Compound	Space group	Theory	Remark	Energy above the hull (EAH) [meV/atom]	D_calc [g/cc]
K2PmDyS4	P2/m	r²SCAN+rVV10	4f levels left out	4	4.07